formula  symmetry  case  functional  remark  result
cubic perovskite SrTaO<sub>3</sub>  -  Cl in an interstitial position  DFT-r2SCAN  -  volume that one added Cl atom takes up 9.8 Å³; change of the cell's net moment with one Cl atom added 0.00 μB
orthorhombic La<sub>9</sub>Ni<sub>5</sub>O<sub>19</sub>  Fmm2  Cl in an interstitial position  r2SCAN+U  -  volume that one added Cl atom takes up 4.9 Å³; change of the cell's net moment with one Cl atom added 0.76 μB
cubic Cu<sub>7</sub>Si  Fm-3m  Cl in an interstitial position  DFT-r2SCAN  with one Cu atom pushed out of its site  volume that one added Cl atom takes up 30.1 Å³
monoclinic CoNi<sub>3</sub>Si<sub>4</sub>  P2<sub>1</sub>/m  Cl in an interstitial position  DFT-r2SCAN  -  volume that one added Cl atom takes up 25.5 Å³; change of the cell's net moment with one Cl atom added 0.00 μB
hexagonal CoGa<sub>2</sub>Al<sub>6</sub>  P-62m  Cl in an interstitial position  DFT-r2SCAN  -  volume that one added Cl atom takes up 39.5 Å³; change of the cell's net moment with one Cl atom added 0.00 μB
tetragonal AgCu<sub>2</sub>SbTe<sub>4</sub>  I-42m  Cl in an interstitial position  r2SCAN+rVV10  -  volume that one added Cl atom takes up 11.2 Å³; change of the cell's net moment with one Cl atom added 0.00 μB
C49 TiSi<sub>2</sub>  Cmcm  Cl in an interstitial position  DFT-r2SCAN  -  volume that one added Cl atom takes up 31.9 Å³; change of the cell's net moment with one Cl atom added 0.00 μB
hexagonal ScTaN<sub>2</sub>  P6<sub>3</sub>/mmc  Cl in an interstitial position  DFT-r2SCAN  with one N atom pushed out of its site  volume that one added Cl atom takes up 22.9 Å³
rock-salt InP  Fm-3m  Cl in an interstitial position  DFT-r2SCAN  with one P atom pushed out of its site  volume that one added Cl atom takes up 42.2 Å³
cubic TaW<sub>7</sub>  Im-3m  Cl in an interstitial position  DFT-r2SCAN  -  volume that one added Cl atom takes up 21.0 Å³; change of the cell's net moment with one Cl atom added 0.00 μB
triclinic Ni<sub>7</sub>PtSi<sub>8</sub>  P-1  Cl in an interstitial position  DFT-r2SCAN  -  volume that one added Cl atom takes up 24.3 Å³
orthorhombic Sc<sub>2</sub>ZrN<sub>3</sub>  Immm  Cl in an interstitial position  DFT-r2SCAN  with one N atom pushed out of its site  volume that one added Cl atom takes up 21.6 Å³